formula & symmetry & functional & result \\
\hline
FePd$_{3}$S$_{6}$Tl$_{2}$ & P$\bar{3}$m1 & r²SCAN+SOC & Fe orbital magnetic moment (spin quantization axis along [0.03 −0.03 1]) 0.044 μB; μ$_{orb}$ of Fe (spins ∥ [110]) 0.046 μB \\
Ag$_{2}$Au$_{2}$Pd$_{2}$Pt & C2/m & r2SCAN & V$_{zz}$ at the Au nucleus -5.20 ×10²¹ V/m²; η of the EFG at Au 0.17; magnitude of the Au quadrupole coupling constant 68.8 MHz; maximum gold nuclear quadrupole resonance (NQR) frequency 34.5 MHz \\
interface between Lu and AlN(10$\bar{1}$0) & - & r2SCAN & interface energy E$_{int}$ 0.35 J m-2 \\
Ba$_{2}$CoN$_{2}$ & I4/mmm & r2SCAN & electron band mass 2.00 mₑ \\